DFT results

| compound | symmetry | system | functional | remark | result |
|---|---|---|---|---|---|
| beta-moly disilicide | P6$_{2}$22 | interstitial Mg | r2SCAN | a lower state may be missing; this charge state isn't settled | local moment on the Mg atom (charge +1, in its PAW sphere) 0.00 μB |
| ferroelectric lithium metatantalate | R3c | substitutional Mg on the Ta site | r2SCAN | the spin is unsure; this charge state isn't settled | local moment on the Mg atom (charge +3, in its PAW sphere) -0.01 μB; local moment on the Mg atom (charge 0, in its PAW sphere) 0.00 μB |